DFT results

In the lab, TiO2 (rutile, P42/mnm) shows a highest zone-centre phonon of 826 cm⁻¹ (Raman-active B2g mode). According to r2SCAN, titania (C2/m, monoclinic) (remark: without LO-TO splitting) has a highest-frequency Γ mode without LO–TO splitting of 805 cm⁻¹.
At the LDA level, AgCuCl6 (P312, trigonal) (remark: without LO-TO splitting) shows a highest-frequency Γ mode without LO–TO splitting of 278 cm⁻¹.
According to r2SCAN, CdGe3C2 (P3m1, trigonal) (at 5 GPa) (remark: without LO-TO splitting) has a highest-frequency Γ mode without LO–TO splitting of 777 cm⁻¹.
At the SevenNet-l3i5 (machine-learned potential) level, Y2Ni6B (Fm-3m, cubic) (remark: without LO-TO splitting) shows a highest-frequency Γ mode without LO–TO splitting of 461 cm⁻¹.
According to PBEsol, Hf2Zr3TiN6 (P-62m) (remark: without LO-TO splitting) has a highest-frequency Γ mode without LO–TO splitting of 668 cm⁻¹.
According to PBEsol, InAl2P3 (I-4m2, tetragonal) (+1% uniaxial strain along [001]) (remark: without LO-TO splitting) has a highest-frequency Γ mode without LO–TO splitting of 429 cm⁻¹.
According to PBEsol, SrLaCo2N2 (P-4m2, tetragonal) (on the lattice of SrLaRh2N2) (remark: without LO-TO splitting) has a highest-frequency Γ mode without LO–TO splitting of 496 cm⁻¹.
At the PBEsol level, Ga3AlPAs3 (Amm2, orthorhombic) (+1.5% biaxial strain in the (001) plane, other dimensions held) (remark: without LO-TO splitting) shows a highest-frequency Γ mode without LO–TO splitting of 361 cm⁻¹.
At the r2SCAN level, Th3P4-type zirconium(IV) nitride (+1% biaxial strain in the (110) plane, other dimensions held) (remark: without LO-TO splitting) shows a highest-frequency Γ mode without LO–TO splitting of 670 cm⁻¹.
At the r2SCAN+rVV10 level, Sn2HfSiO6 (R3, rhombohedral) (remark: without LO-TO splitting) shows a highest-frequency Γ mode without LO–TO splitting of 717 cm⁻¹.
According to r2SCAN, HgZn7S6Te2 (P3m1, trigonal) (+2% biaxial strain in the (0001) plane) (remark: without LO-TO splitting) has a highest-frequency Γ mode without LO–TO splitting of 331 cm⁻¹.
According to PET-OMAD-S (machine-learned potential), MgHgBeS3 (Imm2, orthorhombic) (remark: without LO-TO splitting) has a highest-frequency Γ mode without LO–TO splitting of 530 cm⁻¹.
According to r2SCAN+D3(BJ), Sn2SiS3Se3 (P3m1, trigonal) (remark: without LO-TO splitting) has a highest-frequency Γ mode without LO–TO splitting of 463 cm⁻¹.
According to optPBE-vdW, Sn2Ge5Si (P3m1, trigonal) (+3% uniaxial strain along [0001]) (remark: without LO-TO splitting) has a highest-frequency Γ mode without LO–TO splitting of 328 cm⁻¹.
At the HSE06 level, AgIn2AsS2 (I-4m2, tetragonal) (at 1 GPa) (remark: without LO-TO splitting) shows a highest-frequency Γ mode without LO–TO splitting of 304 cm⁻¹.
According to r2SCAN, TiRhAl5 (P4/mmm, tetragonal) (remark: without LO-TO splitting) has a highest-frequency Γ mode without LO–TO splitting of 365 cm⁻¹.
According to BLYP, TiNH (F-43m) (remark: without LO-TO splitting) has a highest-frequency Γ mode without LO–TO splitting of 1040 cm⁻¹.
According to SevenNet-l3i5 (machine-learned potential), Ti6O (P-31m) (remark: without LO-TO splitting) has a highest-frequency Γ mode without LO–TO splitting of 430 cm⁻¹.
At the r2SCAN level, BaFeO3 (Pm-3m) (-0.75% biaxial strain in the (001) plane) (remark: without LO-TO splitting) shows a highest-frequency Γ mode without LO–TO splitting of 460 cm⁻¹.
According to r2SCAN, Ag2ZnSiSSe3 (Cm, monoclinic) (remark: without LO-TO splitting) has a highest-frequency Γ mode without LO–TO splitting of 466 cm⁻¹.
At the PBEsol level, Ag2AsS3 (Imm2, orthorhombic) (-4.5% biaxial strain in the (100) plane, other dimensions held) (remark: without LO-TO splitting) shows a highest-frequency Γ mode without LO–TO splitting of 390 cm⁻¹.
At the GFN1-xTB (tight binding) level, Ga2AlAs3 (P3m1) (remark: without LO-TO splitting) shows a highest-frequency Γ mode without LO–TO splitting of 344 cm⁻¹.
According to PBEsol, Hg2Mg3S3Te2 (R3m) (remark: without LO-TO splitting) has a highest-frequency Γ mode without LO–TO splitting of 363 cm⁻¹.
According to r2SCAN, CaAl2Te4 (I422, tetragonal) (remark: without LO-TO splitting) has a highest-frequency Γ mode without LO–TO splitting of 353 cm⁻¹.